DFT results

At the r2SCAN+SOC level, monoclinic Ba2Pt2In (C2/c, #15) (remark: doubtful: it includes the strain energy of another functional's geometry) shows a ΔE_f of -0.8 eV/atom.

According to GGA-PBEsol, Zn substituting for Fe (site 2 of 2) in MnFe6Ge (P-6m2) (1 in 18) (remark: doubtful) has an energy of substitution of 0.5 eV.

According to r²SCAN, a (10-10)-cut slab of Y3RhGa3Sn2 (slab thickness of about 12 Å, surface indexed in the ordered cell) has a density of states N(E) averaged over approximately E_F ± 0.2 eV of 0.467 states/eV per atom.

At the HSE12 level, tetragonal Y2Au2Bi (100) (P4/mbm, #127) (d_slab = 3.9 Å) (remark: doubtful: it includes the strain energy of another functional's geometry) shows a surface energy of 0.9 J/m2.